transition state for conversion of RuO(OH)2F2 and H2O into RuO(OH)3F and HF by homogeneous vapor-phase protonolysis, on the singlet surface / ωB97X-D3(BJ) / d(Ru–F) of the breaking bond 2.17 Å / Ru-F Mayer bond order (breaking bond) 0.45 / d(H–O) of the breaking bond 1.15 Å / H-O Mayer bond order (breaking bond) 0.56 / r(Ru–O) for the bond being formed 2.05 Å / Mayer bond order of the developing ruthenium–oxygen bond 0.64